Simulation summary

the reaction Ir(CH2CHCH2)3(g) + 21/2 chd(g) → Ir(s) + 21/2 C6H6(g) + 9 CH4(g), chd: 1,3-cyclohexadiene / CCSD(T) with measured sublimation enthalpies / reaction enthalpy at 298 K -11.75 eV
substrate-free Hf0.5Zr0.5O2 film 8 cation layers thick, cut parallel to the (210) plane of the antipolar Pbca crystal, indexed using lattice parameters 10.0, 5.2 and 5.1 Å, alternating planes of hafnium and zirconium, uptake of 3 H2O per 73 Å² cell on each face / r²SCAN+rVV10 (remark: not checked against measurements; sensitive to the arrangement of H) / distance between cation planes 1 and 2, counting from the side with the higher vacuum potential 1.519 Å / distance between cation planes 2 and 3, counting from the side with the higher vacuum potential 2.084 Å / distance between cation planes 3 and 4, counting from the side with the higher vacuum potential 1.552 Å / distance between cation planes 4 and 5, counting from the side with the higher vacuum potential 2.071 Å / distance between cation planes 5 and 6, counting from the side with the higher vacuum potential 1.551 Å / distance between cation planes 6 and 7, counting from the side with the higher vacuum potential 2.084 Å
Si3N4 layer on the (001) surface of silicon, Si atom (bonded to 3 Si at 2.33 to 2.38 Å; 2.3 Å from the defect's centre; 2.6 Å into the Si from the interface) at interstitial H (charge -1; 1.0 Å into the Si from the interface) in a stack / PBEsol ΔSCF on HSE06 geometries (remark: atoms' shifts narrowly missed their lab check; one small model of the interface; the frozen core made Si's shifts 12% too large in test molecules) / Si 2p binding energy shift with respect to the same atom without the defect -0.74 eV / Si 2p core-level shift in the initial-state approximation, with respect to the same atom in the absence of the defect -0.61 eV / Si 2p ΔBE, final-state part (with defect minus without, same atom) -0.13 eV
α-cristobalite SiO2(101) with a single-silanol density of 4.9 nm⁻², band of the C-C stretch of CH bonded to two C (mixed with the bend of CH bonded to two C; the 3rd highest in wavenumber of 4 such; one mode per cell) at the reacting site after the step O-H* + SiPh(OMe)3 → O-SiPh(OMe)2* + MeOH, slab model with a cell area of 1.6 nm² / PBEsol (remark: such values missed their lab check in r2SCAN+rVV10; another conformer than in r2SCAN+rVV10; the product may have lower forms) / harmonic vibrational frequency 1283 cm⁻¹
rutile TiO2 with 1 La for Ti and 1 Sb for Ti in 16 formula units, lowest arrangement found, stress-free, space group P1 / PBEsol (remark: not checked against measurements; the rutile cell is partly reconstructed; the rutile cell can't hold a distortion that may lower it) / lowest Γ-point optical phonon frequency (48-atom cell, no LO-TO splitting) 56 cm⁻¹ / ω_max(Γ) (optical modes, 48-atom cell, no LO-TO splitting) 806 cm⁻¹
monoclinic ZrO2 (space group P21/c), V_O–Ga_Zr complex, q = +2, S = 1/2, 3-fold coordinated O site with a mean Zr–O distance of 2.09 Å, approximate C1 symmetry / DD-PBE0 on HSE06 geometries / total spin population on the Ga atoms -0.01 electrons / total spin population on the O atoms 1.03 electrons / total spin population on the Zr atoms -0.02 electrons
heavily carbon-doped AlSb (F-43m, 1.1×10²¹ dopant atoms/cm³ on 6.25% of the aluminum sites), periodic dopant array, charge state q = 0, cell fixed to the undoped r2SCAN+rVV10 lattice, no SOC / TASK on r²SCAN geometries (remark: not checked against measurements; one dopant per cell can't show mixed charge states) / free-carrier-to-dopant ratio n_free/N_dop (carriers in host bands) 0.00
free-standing (001) slab of polar orthorhombic (Pca21) ZrO2 with 6 cation layers, polar c axis, 1 × 2 in-plane cell, 2 OH⁻/H⁺ pairs (OH⁻ added to the positive face, H⁺ to the negative face), Nb_Zr and N_O co-doping at 1 and 1 per 53 Å² cell, dopants at the positive face in its outermost cation layer / PBEsol on r²SCAN+rVV10 geometries (remark: the same calculation in r2SCAN+rVV10 missed its lab check; includes a lasting rearrangement of the host) / E_seg (vs. film center, < 0 favorable) -1.101 eV per Nb
amorphous mixed oxide of indium, gallium and zinc in the atomic proportions 2:1:3, In atom (neighbours O at 2.10, 2.12, 2.19, 2.22, 2.22 and 2.29 Å; nearest metal Zn at 2.97 Å; 5.39 Å from the defect) at an O vacancy holding one H (charge 0; as H on metal; the missing O was bonded to 1 In and 2 Zn; nearest metals Zn at 1.9 Å, In at 2.2 Å, Zn at 2.2 Å, In at 2.8 Å and Zn at 3.1 Å) / LAK on r²SCAN geometries (remark: a learned potential made the glass; it may ionize in a larger cell; this form is never the stable one in HSE06) / Ns↑ − Ns↓ in the atom's PAW sphere 0.003 electrons / on-site p spin magnetisation within the PAW radius 0.002 electrons / l = 2 spin population in the atom's PAW augmentation sphere 0.001 electrons
β-Si3N4, Ir_Si, charge -2, spin 1/2, about C1 symmetry, nucleus: Si with 4 N at 1.66 to 1.78 Å, 2.78 Å from the atom with the most spin / PBEsol on HSE06 geometries (remark: the ground state is unsure) / integrated spin magnetization in the atom's Voronoi volume 0.035 electrons
Si-I, Se_Si, charge q = 0, n_def = 1×10²⁰ cm⁻³ / HSE06 (partly with r²SCAN force constants) + T-matrix and Boltzmann transport (remark: the same calculation in r2SCAN missed its lab check; rough, as its electronic state depends on the k-points; the force constants are rough) / LTC at 300 K with the defect modelled solely by its mass difference ΔM 104 W/m-K / lattice thermal conductivity at 300 K with defect scattering from force-constant changes only 84.2 W/m-K
clean Ni(111), reaction N2H4 → NHNH2* + H* (dissociative adsorption), 0.83 nm² simulation cell / transition-state theory on r²SCAN+rVV10 (remark: this method missed its lab check on barriers) / log₁₀ of the first-order rate constant for reaction from the adsorbed state, in s⁻¹, at 100 °C 2.4 / log₁₀ of the first-order rate constant for reaction from the adsorbed state, in s⁻¹, at 200 °C 4.6 / log₁₀ of the first-order rate constant for reaction from the adsorbed state, in s⁻¹, at 300 °C 6.1 / log₁₀ of the first-order rate constant for reaction from the adsorbed state, in s⁻¹, at 400 °C 7.1
sapphire (Al2O3), Mo_i, charge +1, spin 1/2, about Ci symmetry, nucleus: O with 4 Al at 1.87 to 2.17 Å and 1 Mo at 2.12 Å, 2.12 Å from the atom with the most spin, mean of 2 alike / HSE06 / ¹⁷O principal hyperfine coupling constant (smallest in magnitude) 3.81 MHz / intermediate-magnitude principal value of the ¹⁷O hyperfine tensor 4.93 MHz / oxygen-17 hyperfine interaction tensor eigenvalue farthest from zero -12.1 MHz / core spin-polarisation contribution to A_iso(¹⁷O) 3.19 MHz
C (space group Fd-3m), Co on C's site at the 30° Shockley partial, Burgers vector 1/6⟨112⟩, line along ⟨110⟩, glide plane (111), core structure: glide set, with its core atoms paired along the line, one defect per 10.1 Å of line / dielectric-dependent r²SCAN hybrid on r²SCAN geometries (remark: the same calculation in r2SCAN missed its lab check in Si) / defect–dislocation binding energy at midgap EF, q = -1 at the core and q = 0 in the bulk, positive for attraction 2.71 eV
an extra Ni atom in amorphous Al2SiO5, charge +2, Fermi level at mid-gap, mean over cells' lowest sites / HSE06 on r²SCAN geometries (remark: not checked against measurements; a learned potential made the glass) / solution energy relative to a free Ni atom -2.85 eV
hafnon (HfSiO4), V_O–Y_Hf complex, lowest-energy configuration for each charge state / DD-r²SCAN (remark: the pair may not be bound; the supercell may bias an open shell's anisotropy; not checked against measurements) / linear strain dependence of the formation energy under in-plane biaxial tension on (001), defect charge -2, Fermi level pinned at the valence band edge -84 meV/% / lowest slope of formation energy vs. tensile strain among defect orientations, uniaxial stress along [100], charge -2, Fermi level at the valence band maximum -80 meV/% / max. dE_f/dε over orientations (uniaxial stress ∥ [100], tensile ε > 0, q = -2, EF = E_VBM) 1 meV/%
diffusion of the Ni self-interstitial along the coincidence interface of NiAl(110) with Ta-terminated WC-type TaN(0001), 13:20 heterointerface supercell, azimuthal angle 16.1°, misfit strain of 1.5% and -0.6% accommodated in TaN / PBEsol (remark: the same calculation in r2SCAN missed its lab check; an idealized interface) / migration energy along [001] 1.45 eV / migration energy along [1-10] 1.45 eV / lowest activation energy for migration along the boundary minus that in the bulk 1.25 eV / migration barrier in the easiest direction minus the bulk's, plus the segregation energy -1.47 eV
β-Ga2O3, Zr_Ga–Ca_Ga complex, charge +1, spin 1/2, on the Ga site with 6 O at a mean 2.00 Å and the Ga site with 6 O at a mean 2.00 Å, about C1 symmetry, nucleus: Ga with 6 O at 1.93 to 2.07 Å, 2.07 Å from the atom with the most spin / HSE06 (remark: the isotropic part lacks core polarization) / ⁶⁹Ga principal hyperfine coupling constant (smallest in magnitude) -42.8 MHz / gallium-69 hyperfine parameter along the principal axis of second-strongest coupling -43.8 MHz / ⁶⁹Ga principal hyperfine coupling constant (largest in magnitude) -45.1 MHz
decomposition of surface-bound Al(C2H5)2F to surface-bound Al(C2H5)F and C2H5 on aluminum-terminated NiAl(100) / rev-vdW-DF2 (remark: this method missed its lab check; no saddle, as the path falls straight to the products; the top lies below the separated reactants or products) / barrier along the proposed path, relative to the adsorbed reactant -0.03 eV / E_max(proposed path) − E(gas-phase reactant) -2.15 eV
a 6-atom Mg cluster on bare TiN(100), unreacted with the surface / PBEsol (remark: the same calculation in r2SCAN+rVV10 missed its lab check; a larger cell may hold a lower, longer shape) / E_upright/heaped − E_flat 0.47 eV
unmodified ZrN (100) surface, ordered monolayer of the thiol C12H26S (R-SH → RS* + ½ H2, R = dodecyl), areal density 3.18 nm⁻², 1-molecule supercell / optB88-vdW on rev-vdW-DF2 geometries (remark: not checked against measurements) / grafting energy per molecule from the vapour onto the ungrafted surface (favourable when negative) -3.31 eV
IrSi (space group Pnma), Cl_i, preferred site, Cl from HCl with H2 evolution / r²SCAN+rVV10 on rescaled r²SCAN geometries (remark: not checked against measurements; the small cell strains the interstitial, raising its energy) / solution energy without ZPE correction 5.67 eV / energy of dissolution (r2SCAN ZPVE included) 5.69 eV
Sb at an Ru site in a-Ru80P20, arithmetic mean over sites / RPBE on r²SCAN geometries (remark: not checked against measurements; a learned potential made the glass; sites were chosen for an easy hop of the host's atom) / binding energy to a neighboring Ru vacancy (positive = attractive) 0.58 eV
BP (F-43m) with Be on 3.12% of the B sites (1.3×10²¹ cm⁻³), periodic array of neutral dopants, at the undoped r2SCAN lattice, site symmetry -43m / r2SCAN (remark: not checked against measurements) / mean Be nearest-neighbour bond length 2.039 Å / Be off-center displacement 0.00 Å / mean nearest-neighbour distance at the substitution site in the pristine host 1.964 Å
bare TiO2 anatase (101) surface, O atom (bonded to N) of intact adsorbed N2O, adsorption density 0.86 nm⁻² / PBEsol ΔSCF on r²SCAN+rVV10 geometries (remark: less sure, as electrons probably drifted into a level that the hole pulls down) / binding energy Eb of the oxygen 1s level with respect to the vacuum level of the surface without adsorbates (calibrated to one measured line) 540.68 eV / XPS chemical shift of O 1s from the substrate component 5.01 eV
Al diffusion along the Σ17 (530)[001] symmetric tilt grain boundary in bcc Mo / r2SCAN (remark: this method missed its lab check) / relative stability of substitutional Al (energy above the lowest-energy Al state there) 0.00 eV / substitutional aluminum–molybdenum vacancy pair energy relative to the most stable aluminum state there 1.23 eV / energy difference between the Al interstitial or interstitialcy and the most stable state of Al there 1.08 eV
one S atom on free-standing graphene with a divacancy / rev-vdW-DF2 on r²SCAN+rVV10 geometries (remark: barely checked against measurements) / ΔE_trap at the deepest site (relative to a pristine-sheet adatom, negative if trapped) -4.86 eV
CdTe (100) surface (space group F-43m), 19.7 Å slab, relaxed (1×1) cell, cleaved between planes 1.64 Å apart, Te- and Cd-terminated faces, topmost Cd atom of the Cd-terminated face / r2SCAN (remark: the clean faces are a reconstruction, which may need heat to form; may depend on the slab's thickness) / outward relaxation relative to the bulk-terminated position -1.18 Å / lateral displacement relative to the bulk-terminated position 1.86 Å / Bader charge 0.37 e / nearest Cd–Te separation 2.999 Å / magnetic moment on the atom 0.00 μB
clean Pt(111), C atom (in C3NiO3; bonded to O and Ni, and to Pt of the surface; one of 2 alike) of the adsorbed product of the step Ni(CO)4 → Ni(CO)3* + CO*, adsorption density 0.94 nm⁻² / r²SCAN on r²SCAN+rVV10 geometries (remark: the program warned about the relaxation's electronic state; the product may have lower forms) / Bader charge on C in the ground state 0.95 e / net Bader charge of the core-ionized carbon atom, core-hole charge included 0.26 e / Bader electrons gained by the adsorbate upon core-hole creation (overestimates the charge transfer) 1.04
amorphous SrTiO3 with one added Ru atom, midgap Fermi level / DD-PBE0 on r²SCAN geometries (remark: not checked against measurements; a learned potential made the glass) / ground-state charge state 2 e
reaction Al(CH3)2Cl* + ZrCl4* → Al(CH3)2Cl2* + ZrCl3* on Al-terminated D023-ZrAl3(110) / optB88-vdW//rev-vdW-DF2 (remark: this method puts whole depositions too far uphill) / ΔE_rxn (species adsorbed separately) 0.73 eV
fluorinated bixbyite Y2O3(111) at a bridging F coverage of 3.1 nm⁻², Cl atom (bonded to 2 Y of the surface) of reacted SiMe3Cl (split into C3H9Si (on O) and Cl (on Y)), adsorption density 0.52 nm⁻² / HSE06 ΔSCF on r²SCAN+rVV10 geometries (remark: not checked against measurements; other products may be lower) / Cl 2p3/2 XPS chemical shift from Cl bound to Si in gas-phase chlorotrimethylsilane (TMSCl) -2.39 eV